Relaxed structures from a DFT study of N on P's site at the P core of the 30° Shockley partial in InP (F-43m)

They can include metastable forms and reference structures, such as a clean host or a free molecule. Learned potentials proposed many of the starting structures, and made any amorphous part.

The defect in the dipole's cell (In288NP287, charge -2), relaxed in r2SCAN:
576
Lattice="22.3452 -20.4671 0.9988 21.172 20.4671 -0.9253 0 0 16.707" pbc="T T T"
P 13.004 9.788 -0.406
In 27.558 7.244 -0.256
P 27.542 9.804 -0.256
In 15.433 10.63 -0.275
In 29.939 10.709 -0.34
P 17.886 6.369 -0.227
P 25.151 6.383 -0.196
In 20.304 7.216 -0.192
P 20.282 9.774 -0.206
In 22.695 10.622 -0.201
P 15.466 13.193 -0.248
P 22.699 13.179 -0.16
In 17.891 14.042 -0.17
In 25.106 14.03 -0.195
In 25.217 3.825 -0.136
P 17.969 16.6 -0.075
P 25.145 16.582 -0.109
In 20.396 17.466 -0.053
In 15.806 0.385 0.034
In 22.932 0.413 0.022
P 13.476 -0.575 0.137
In 27.991 -2.979 0.233
In 13.234 -3.169 0.309
P 30.528 -7.227 0.39
P 32.975 -3.737 0.368
In 32.948 -6.318 0.483
In 11.172 -6.212 0.486
N 11.187 -4.018 0.471
P 8.792 -7.208 0.623
In 6.372 -3.035 0.748
In 35.416 -2.924 0.851
P 6.404 -0.469 0.879
In 4.077 0.459 0.998
P 42.964 -0.441 1.104
In 40.57 0.424 1.17
P 4.414 2.996 1.246
P 35.619 -0.39 1.282
In 6.875 3.81 1.309
P 6.925 6.374 1.421
In 35.922 3.896 1.519
P 10.007 -0.712 1.621
P 35.963 6.448 1.557
In 9.361 7.201 1.617
P 11.889 2.907 1.721
P 33.518 3.132 1.688
In 31.145 7.304 1.7
P 31.129 9.85 1.729
In 11.794 10.673 1.664
In 14.296 3.813 1.845
P 14.241 6.374 1.762
P 28.763 6.394 1.826
P 16.652 9.783 1.824
In 26.317 10.629 1.837
In 28.824 3.833 1.886
P 21.523 6.372 1.903
In 16.664 7.222 1.85
In 23.934 7.222 1.892
P 23.908 9.778 1.883
In 19.073 10.63 1.881
P 19.093 13.189 1.921
P 26.311 13.182 1.877
In 21.509 14.042 1.938
P 31.261 -0.45 1.976
P 19.177 2.967 1.953
P 26.426 2.972 1.956
In 21.588 3.816 1.967
P 21.575 16.6 2.032
In 23.992 17.461 2.005
P 24.169 -0.442 2.107
In 12.248 0.393 2.133
In 19.329 0.416 2.13
In 26.57 0.417 2.069
P 16.929 -0.437 2.182
P 19.529 -17.483 2.299
In 21.937 -16.622 2.251
P 22.005 -14.063 2.336
In 24.422 -13.215 2.342
In 21.988 -6.394 2.337
P 21.917 -3.839 2.26
In 10.124 -3.241 2.26
In 17.026 -2.991 2.268
In 24.331 -2.994 2.268
In 33.506 0.665 2.332
In 17.197 -13.189 2.397
P 24.444 -10.654 2.372
P 17.197 -10.636 2.425
In 19.606 -9.794 2.375
In 26.866 -9.81 2.416
P 19.577 -7.239 2.356
P 26.854 -7.249 2.383
P 14.619 -3.857 2.364
P 29.229 -3.837 2.355
In 31.65 -2.949 2.393
In 12.354 -9.749 2.537
In 14.74 -6.403 2.454
In 29.277 -6.395 2.459
P 31.726 -10.686 2.56
P 12.319 -7.188 2.555
P 34.162 -7.216 2.599
In 7.535 -6.425 2.709
P 7.657 -3.886 2.747
In 36.598 -6.397 2.829
In 7.86 0.38 2.803
P 36.66 -3.836 2.921
In 39.109 -3.008 3.02
P 2.98 -0.444 3.104
P 39.37 -0.457 3.24
In 0.593 0.432 3.164
In 36.979 0.379 3.352
P 8.147 2.897 3.376
P 37.094 2.965 3.571
In 10.594 3.716 3.75
P 10.585 6.305 3.726
In 34.764 7.299 3.654
In 32.377 3.994 3.804
P 32.341 6.523 3.792
In 13 7.21 3.833
P 13.006 9.787 3.771
In 29.923 10.667 3.832
In 27.554 7.238 3.916
P 27.524 9.792 3.919
In 15.43 10.637 3.902
P 15.456 13.202 3.93
P 15.524 2.966 3.972
P 30.033 2.972 3.961
In 17.948 3.812 4.027
In 25.213 3.821 4.036
P 17.886 6.372 3.951
P 25.15 6.377 3.978
In 20.305 7.22 3.986
P 20.288 9.779 3.97
In 22.703 10.632 3.974
P 22.72 13.192 4.014
In 17.882 14.043 4.012
In 25.131 14.052 3.979
In 30.118 0.391 4.104
P 22.811 2.966 4.062
P 17.948 16.601 4.116
P 25.227 16.612 4.053
In 20.373 17.462 4.13
P 27.728 -0.45 4.195
P 20.571 -0.442 4.205
In 15.648 0.418 4.237
In 22.965 0.414 4.187
P 23.132 -17.476 4.337
In 25.557 -16.619 4.341
In 20.687 -2.996 4.335
In 18.315 -16.627 4.396
P 25.63 -14.06 4.434
In 20.794 -13.21 4.43
P 23.204 -7.244 4.433
In 18.368 -6.392 4.445
P 18.277 -3.84 4.354
P 25.557 -3.847 4.375
In 27.978 -2.994 4.417
P 13.218 -0.45 4.365
P 18.385 -14.064 4.472
In 28.058 -13.217 4.499
P 20.81 -10.65 4.462
P 28.091 -10.651 4.515
In 15.992 -9.798 4.524
In 23.225 -9.803 4.456
P 15.969 -7.249 4.518
In 25.623 -6.403 4.46
P 32.989 -3.726 4.542
In 13.465 -3.006 4.476
P 13.581 -10.621 4.596
In 30.519 -9.797 4.628
P 30.532 -7.221 4.566
P 11.05 -3.778 4.62
In 11.122 -6.353 4.669
In 32.952 -6.31 4.658
P 8.735 -7.253 4.792
In 6.49 -3.014 4.877
In 35.457 -2.966 5.022
P 6.75 -0.45 4.998
In 4.307 0.419 5.135
In 33.592 0.658 5.13
P 42.885 -0.444 5.294
In 40.495 0.428 5.374
P 4.45 2.976 5.412
P 35.839 -0.466 5.486
In 6.894 3.802 5.456
P 6.936 6.37 5.581
In 35.948 3.908 5.674
P 35.968 6.458 5.731
In 9.366 7.203 5.784
In 11.795 10.675 5.838
P 11.844 2.882 5.926
P 33.562 3.11 5.861
P 14.23 6.36 5.945
In 31.136 7.301 5.9
P 31.125 9.842 5.912
In 14.271 3.792 6.035
In 28.81 3.831 6.029
P 28.754 6.39 5.999
In 16.656 7.216 6.026
P 16.65 9.779 5.997
In 26.311 10.621 6.016
P 19.189 2.973 6.128
P 26.414 2.968 6.129
In 21.599 3.818 6.143
P 21.526 6.374 6.078
In 23.937 7.22 6.066
P 23.903 9.775 6.06
In 19.072 10.627 6.056
P 19.098 13.186 6.093
P 26.303 13.174 6.059
In 21.515 14.044 6.108
P 31.467 -0.378 6.178
P 21.591 16.603 6.193
In 24.009 17.472 6.152
P 16.963 -0.439 6.282
P 24.142 -0.448 6.3
In 19.355 0.422 6.268
In 26.532 0.414 6.27
In 21.922 -16.618 6.43
P 21.908 -3.84 6.439
In 24.323 -2.999 6.447
P 19.51 -17.479 6.476
P 21.998 -14.059 6.513
In 24.415 -13.203 6.519
P 24.444 -10.644 6.547
P 19.575 -7.236 6.538
In 21.987 -6.395 6.518
P 14.705 -3.859 6.537
P 29.255 -3.813 6.528
In 17.094 -2.992 6.451
In 17.203 -13.188 6.574
P 17.197 -10.635 6.608
In 19.605 -9.792 6.554
In 26.868 -9.8 6.595
P 26.864 -7.238 6.559
In 14.753 -6.412 6.606
In 29.288 -6.377 6.634
In 31.679 -2.904 6.568
In 12.094 0.389 6.555
P 31.728 -10.686 6.734
In 12.372 -9.821 6.701
P 12.356 -7.276 6.699
P 34.16 -7.215 6.776
In 7.534 -6.451 6.902
In 9.941 -3.096 6.882
In 36.595 -6.4 7.018
P 7.541 -3.907 6.995
P 36.649 -3.841 7.13
In 39.09 -2.992 7.212
P 3.013 -0.43 7.19
In 7.694 0.439 7.231
In 0.617 0.432 7.279
P 39.309 -0.437 7.464
In 36.917 0.463 7.607
P 8.092 2.962 7.581
P 9.939 -0.635 7.748
P 37.092 3.021 7.762
In 34.759 7.285 7.841
In 10.564 3.738 7.942
P 10.575 6.321 7.906
P 13.006 9.792 7.947
In 32.361 3.906 7.953
P 32.349 6.459 7.961
In 12.996 7.217 8.01
In 29.908 10.643 8.013
P 15.555 2.972 8.145
P 29.995 3.001 8.128
P 17.895 6.387 8.126
In 27.547 7.218 8.098
P 20.285 9.782 8.148
P 27.513 9.773 8.098
In 15.435 10.632 8.079
P 15.468 13.195 8.106
In 30.173 0.453 8.209
P 22.809 2.965 8.244
In 17.966 3.833 8.199
In 25.215 3.816 8.218
P 25.141 6.372 8.158
In 20.313 7.226 8.162
In 22.699 10.628 8.152
P 22.704 13.184 8.193
In 17.894 14.044 8.184
In 25.112 14.034 8.157
P 25.144 16.589 8.243
P 27.779 -0.435 8.342
P 17.976 16.603 8.279
In 20.406 17.466 8.302
P 20.53 -0.436 8.393
In 15.853 0.437 8.389
In 22.933 0.411 8.376
P 23.139 -17.477 8.501
In 25.564 -16.62 8.498
P 25.565 -3.839 8.55
In 20.695 -2.989 8.522
P 13.516 -0.481 8.494
In 18.327 -16.617 8.583
P 25.632 -14.061 8.598
In 20.797 -13.205 8.61
P 20.813 -10.646 8.639
In 23.228 -9.8 8.635
P 23.211 -7.241 8.61
In 18.359 -6.39 8.627
In 25.63 -6.397 8.636
P 18.289 -3.834 8.557
In 13.54 -3.036 8.649
In 27.987 -2.981 8.586
P 18.388 -14.057 8.654
In 28.063 -13.227 8.664
P 28.091 -10.659 8.689
In 15.981 -9.795 8.704
P 15.953 -7.241 8.699
P 30.528 -7.226 8.743
P 32.975 -3.736 8.721
P 13.571 -10.628 8.8
In 30.517 -9.801 8.803
In 11.175 -6.558 8.838
In 32.948 -6.317 8.836
P 11.217 -4.045 8.845
P 8.738 -7.285 8.975
In 6.364 -3.008 9.093
In 35.416 -2.923 9.204
P 6.403 -0.445 9.23
In 4.069 0.463 9.35
P 42.967 -0.441 9.457
In 40.572 0.424 9.523
P 35.619 -0.389 9.635
P 4.408 3 9.599
In 6.863 3.827 9.661
P 6.922 6.387 9.774
In 35.921 3.899 9.877
P 35.96 6.452 9.922
P 9.975 -0.643 10.005
P 33.518 3.133 10.044
In 9.361 7.205 9.97
In 11.795 10.675 10.018
P 11.892 2.919 10.075
P 14.243 6.382 10.117
In 31.143 7.289 10.057
P 31.129 9.833 10.085
In 14.3 3.822 10.2
In 28.823 3.826 10.241
P 28.76 6.385 10.181
In 16.667 7.227 10.205
In 23.935 7.222 10.247
P 16.654 9.787 10.178
P 23.904 9.778 10.238
In 19.075 10.633 10.236
In 26.313 10.626 10.194
P 26.309 13.181 10.231
P 31.261 -0.449 10.331
P 19.182 2.973 10.308
P 26.424 2.968 10.31
In 21.593 3.819 10.323
P 21.524 6.375 10.258
P 19.096 13.192 10.275
In 21.512 14.045 10.292
In 26.569 0.413 10.424
P 21.586 16.602 10.39
In 24.007 17.462 10.369
P 16.942 -0.431 10.54
P 24.169 -0.444 10.462
In 12.243 0.406 10.502
In 19.34 0.423 10.488
In 21.937 -16.622 10.604
P 21.915 -3.839 10.621
In 24.33 -2.996 10.624
P 19.529 -17.482 10.652
P 22.005 -14.063 10.689
In 24.422 -13.214 10.695
P 24.443 -10.654 10.724
In 19.604 -9.793 10.73
P 19.579 -7.238 10.712
P 26.854 -7.249 10.737
In 21.99 -6.394 10.692
P 29.227 -3.837 10.707
In 17.096 -2.985 10.654
In 31.649 -2.949 10.746
In 33.506 0.665 10.686
In 17.195 -13.19 10.753
P 17.195 -10.637 10.783
In 26.866 -9.81 10.769
In 14.75 -6.405 10.8
In 29.276 -6.395 10.812
P 14.706 -3.851 10.761
P 31.727 -10.684 10.913
In 12.374 -9.816 10.923
In 9.977 -3.104 10.863
P 12.355 -7.269 10.96
P 34.163 -7.215 10.953
In 7.54 -6.438 11.075
P 7.571 -3.889 11.136
In 36.598 -6.396 11.182
In 7.836 0.42 11.168
P 36.661 -3.836 11.274
In 39.111 -3.008 11.373
P 2.982 -0.442 11.46
In 0.593 0.431 11.518
P 39.371 -0.457 11.593
In 36.98 0.379 11.705
P 8.133 2.925 11.733
P 37.095 2.964 11.926
In 34.764 7.3 12.03
In 10.59 3.719 12.104
P 10.584 6.308 12.081
P 13.006 9.787 12.126
In 32.377 3.995 12.161
P 32.341 6.524 12.152
In 12.999 7.211 12.188
In 29.924 10.665 12.185
P 15.523 2.965 12.326
P 30.034 2.972 12.318
P 17.886 6.371 12.306
P 25.15 6.378 12.333
In 20.305 7.22 12.341
In 27.555 7.238 12.271
P 20.288 9.779 12.325
P 27.525 9.792 12.273
In 15.43 10.637 12.257
In 22.703 10.632 12.331
P 15.456 13.202 12.283
In 25.132 14.052 12.335
P 22.811 2.967 12.418
In 17.947 3.812 12.382
In 25.213 3.821 12.391
P 22.721 13.192 12.369
In 17.883 14.042 12.366
P 25.233 16.612 12.43
P 27.728 -0.45 12.55
In 22.967 0.414 12.543
In 30.119 0.392 12.459
P 17.95 16.6 12.469
In 20.374 17.461 12.483
P 20.573 -0.442 12.563
In 15.647 0.417 12.589
P 23.132 -17.476 12.691
In 25.555 -16.618 12.696
P 25.558 -3.847 12.731
In 20.694 -2.995 12.706
P 13.216 -0.45 12.722
In 18.316 -16.628 12.75
P 18.386 -14.064 12.827
P 25.629 -14.059 12.788
In 20.795 -13.211 12.783
P 20.81 -10.65 12.815
In 23.225 -9.803 12.81
P 23.204 -7.245 12.788
In 18.371 -6.392 12.804
In 25.624 -6.404 12.814
P 18.287 -3.84 12.752
In 13.473 -3.007 12.835
In 27.978 -2.994 12.772
In 28.058 -13.216 12.857
P 28.091 -10.65 12.87
In 15.992 -9.795 12.883
P 15.971 -7.246 12.873
P 30.532 -7.221 12.92
P 32.989 -3.725 12.894
P 13.583 -10.619 13.003
In 30.519 -9.796 12.982
In 11.123 -6.355 13.024
In 32.952 -6.31 13.012
P 11.062 -3.777 13.093
P 8.736 -7.254 13.155
In 6.496 -3.01 13.294
In 35.457 -2.967 13.375
P 6.742 -0.447 13.359
In 4.301 0.42 13.497
In 33.593 0.658 13.485
P 42.885 -0.444 13.648
In 40.496 0.428 13.727
P 35.839 -0.467 13.838
P 4.447 2.977 13.768
In 6.892 3.801 13.826
P 6.935 6.369 13.941
In 35.95 3.905 14.032
P 35.973 6.454 14.096
In 9.365 7.202 14.14
P 33.563 3.11 14.217
In 11.794 10.674 14.193
P 11.838 2.872 14.279
P 14.227 6.352 14.299
In 31.139 7.316 14.258
P 31.128 9.86 14.269
In 14.265 3.783 14.391
In 28.812 3.839 14.384
P 21.524 6.372 14.433
P 28.758 6.4 14.355
In 16.653 7.21 14.381
In 23.936 7.219 14.422
P 16.648 9.774 14.351
P 23.905 9.775 14.415
In 19.07 10.624 14.41
In 26.315 10.62 14.374
P 19.096 13.184 14.447
P 26.301 13.172 14.415
P 31.467 -0.378 14.533
P 19.183 2.967 14.483
P 26.417 2.973 14.484
In 21.594 3.816 14.499
In 21.512 14.042 14.462
P 21.585 16.601 14.55
In 24.002 17.47 14.515
P 16.952 -0.448 14.635
In 19.345 0.415 14.624
In 26.534 0.417 14.624
P 24.144 -0.447 14.655
P 19.512 -17.48 14.83
In 21.923 -16.618 14.784
P 21.915 -3.841 14.804
In 17.039 -2.999 14.831
In 24.328 -2.997 14.805
P 21.999 -14.059 14.866
In 17.205 -13.186 14.929
In 24.416 -13.204 14.874
P 24.445 -10.645 14.901
In 19.608 -9.793 14.91
P 19.577 -7.238 14.896
P 26.864 -7.238 14.914
In 21.988 -6.396 14.874
P 14.633 -3.853 14.942
P 29.256 -3.813 14.882
In 31.68 -2.904 14.922
In 12.101 0.385 14.922
P 17.2 -10.633 14.965
In 26.869 -9.801 14.95
In 14.747 -6.397 14.951
In 29.289 -6.377 14.988
P 31.727 -10.687 15.088
In 12.356 -9.748 15.088
P 12.33 -7.189 15.105
P 34.16 -7.216 15.129
In 7.528 -6.45 15.27
In 36.594 -6.4 15.372
P 7.61 -3.911 15.386
P 36.647 -3.842 15.482
In 10.075 -3.222 15.457
P 3.01 -0.432 15.55
In 39.088 -2.993 15.563
In 0.615 0.432 15.635
In 7.705 0.403 15.592
P 39.31 -0.439 15.817
P 8.101 2.934 15.936
In 36.918 0.458 15.96
P 9.955 -0.69 16.091
P 37.096 3.014 16.116
In 34.755 7.3 16.194
In 10.564 3.733 16.298
In 32.362 3.912 16.306
P 10.574 6.316 16.26
P 32.35 6.466 16.315
In 12.994 7.212 16.364
P 15.533 2.935 16.498
P 29.997 3.005 16.481
In 30.174 0.457 16.563
P 22.811 2.968 16.598
In 17.944 3.811 16.553
P 20.527 -0.436 16.746
P 27.781 -0.433 16.696
P 23.139 -17.478 16.856
In 18.329 -16.618 16.937
In 25.565 -16.622 16.855
P 18.275 -3.837 16.912
P 25.571 -3.839 16.905
In 20.683 -2.989 16.876
P 18.391 -14.058 17.007
P 25.632 -14.062 16.954
In 20.799 -13.206 16.964
In 28.064 -13.23 17.024
P 28.092 -10.661 17.044
P 20.816 -10.648 16.993
In 23.23 -9.8 16.989
P 23.213 -7.242 16.965
In 18.35 -6.393 16.98
In 25.631 -6.396 16.99
In 15.981 -9.785 17.057
P 15.943 -7.233 17.051
P 13.569 -10.61 17.153
In 30.517 -9.802 17.157
